DFT results

1. Fe [Im-3m], brittle cleavage along a (100) sheet of Sb solutes occupying Fe lattice sites, Γ_Sb = 3.22 nm⁻² (1 per 4 primitive 2D cells), cell charge q = 0, cleaved between atomic planes spaced by 1.39 Å: r²SCAN on rescaled PBEsol geometries (remark: not checked against measurements) change in the work of rigid separation from the pure host value, per antimony atom -1.60 eV, σ_max of the rigid traction–separation curve (estimated at the PBEsol peak position) 26.6 GPa, estimated change in peak cohesive stress (σ_max − σ_max,pure)/σ_max,pure at the PBEsol peak-traction opening -17.5 %